Calculations on a regular Si-Si bond with added H near the interface of nitrided SiO2 on Si(001) (1.2 Å into the Si from interface 1) with HISS (remark: one site in one model; a metastable level in HSE06; the defect moves or rebonds away from this site; the same calculation in HSE06 missed its lab check) yield a Fermi energy relative to the Si VBM at which charge states +1 and 0 are equally stable of 1.00 eV and a Fermi energy relative to the Si VBM at which charge states 0 and -1 are equally stable of 1.18 eV.
Calculations on an O vacancy near the interface of HfO<sub>2</sub>/SiO<sub>2</sub> on Si(110) (1.0 Å into the amorphous SiO2 from interface 2, the first interface of SiO2 with HfO2, at a site bonded to 2 Hf + 1 Si) with HSE06 (remark: one site in one model; a metastable level; includes a wider rearrangement of the stack; this method missed its lab check) yield a Fermi energy relative to the Si VBM at which charge states +2 and +1 are equally stable of 0.31 eV, a CTL (+2/+1) depth below the Si CBM of 0.81 eV, a +2/+1 trap level above the valence band edge of amorphous SiO<sub>2</sub> of 3.99 eV, an E<sub>C</sub> − E<sub>t</sub> (+2/+1, a-SiO<sub>2</sub>) of 3.48 eV, a +2/+1 trap level above the valence band edge of amorphous HfO<sub>2</sub> of 3.17 eV and an E<sub>C</sub> − E<sub>t</sub> (+2/+1, a-HfO<sub>2</sub>) of 2.39 eV.
With HSE06, we obtain for interstitial H near the Si<sub>4</sub>O<sub>5</sub>N<sub>2</sub>/Si(001) interface (0.1 Å into the Si from interface 1, bonded to 1 N at charge +1, bonded to 1 Si at charge -1) (remark: one site in one model; a metastable level; this method missed its lab check) a Fermi energy relative to the Si VBM at which charge states 0 and -1 are equally stable of 0.80 eV, a CTL (0/-1) depth below the Si CBM of 0.32 eV, a 0/-1 trap level above the valence band edge of amorphous Si<sub>4</sub>O<sub>5</sub>N<sub>2</sub> of 3.30 eV and an E<sub>C</sub> − E<sub>t</sub> (0/-1, a-Si<sub>4</sub>O<sub>5</sub>N<sub>2</sub>) of 2.71 eV.
With r2SCAN, we obtain for interstitial H near the HfO<sub>2</sub>/Si(001) interface (7.9 Å into the Si from interface 2, the lower (001) face of Si against HfO2, bonded to 2 Si at charge +1, bonded to 1 Si at charge -1) (remark: one site in one model; a metastable level in HSE06; the same calculation in HSE06 missed its lab check) a Fermi energy relative to the Si VBM at which charge states 0 and -1 are equally stable of 0.57 eV.
With HISS, we obtain for an N vacancy near the interface of Si3N4 on Si(001) (2.1 Å into the amorphous Si3N4 from interface 1, at a site bonded to 3 Si) (remark: one site in one model; the same calculation in HSE06 missed its lab check) a Fermi energy relative to the Si VBM at which charge states +1 and 0 are equally stable of 0.74 eV.